{"formula": "BaSc2Se4", "sg": "Cmcm", "xc": "r²SCAN+rVV10", "V/N [Å3/atom]": 25.6}